bond-breaking step BH$_3$* → BH$_2$* + H* on iodine-precovered molybdenum (321), 6.3 I nm⁻², lateral cell area: 1.11 nm²; harmonic transition-state theory on optB88-vdW//rev-vdW-DF2 (remark: the same calculation in rev-vdW-DF2 missed its lab check on clean surfaces' barriers; any barrier to entering the layer is left out); log10 of the reactive uptake coefficient at 300 °C, excluding site blocking by the layer: 0.0
(CH$_3$)$_3$CNH$_2$* → CH$_3$C(CH$_2$)(CH$_3$)NH$_2$* + H* on Ru(0001) precovered with 1.3 dmpd nm⁻², 1.59 nm² cell, dmpd: 2,4-dimethylpentadienyl; harmonic transition-state theory on optB88-vdW//rev-vdW-DF2 (remark: the same calculation in rev-vdW-DF2 missed its lab check on clean surfaces' barriers; any barrier to entering the layer is left out; may be too fast, as any rise to the separated fragments isn't counted); log10 of the reactive uptake coefficient at 300 °C, excluding site blocking by the layer: -0.1
reaction Rh(CH2CHCHCH2)(Cp)* → Rh(Cp)* + CH2CHCHCH2* on Rh(111) precovered with 5.7 NH per nm², lateral cell area: 1.57 nm²; harmonic transition-state theory on r2SCAN+rVV10//rev-vdW-DF2 (remark: the same calculation in rev-vdW-DF2 missed its lab check on clean surfaces' barriers; the barrier may be too high, as the path starts above the reactants' lowest state; the saddle has no imaginary mode on a rigid slab; DFT didn't follow the whole path; the slab's lower magnetic state isn't used; may be too fast, as any rise to the separated fragments isn't counted); log10 of the reactive uptake coefficient at 300 °C, excluding site blocking by the layer: -1.1